| Crystal | Symmetry | Functional | Birefringence at 589 nm, if that lies below the direct gap | Refractive index at 589 nm, if that lies below the direct gap |
|---|---|---|---|---|
| BeIn2F4 | Pnma | r2SCAN with independent particles and HSE06's gap, at 589 nm | 0.229 | 2.08 |
| KAuSnS4 | P-1 | r2SCAN+rVV10 with independent particles and HSE06's gap, at 589 nm | 0.908 | 2.46 |
| Hg8Sb3O4F15 | P-1 | r2SCAN with independent particles and HSE06's gap, at 589 nm | 0.422 | 1.95 |
| orthorhombic Li2N3Tc | Cmc21 | r2SCAN with independent particles and HSE06's gap, at 589 nm | 0.207 | 2.87 |